Cl3 I1 Pu2 (#12); r²SCAN+U; volume per atom 38.9 A^3/atom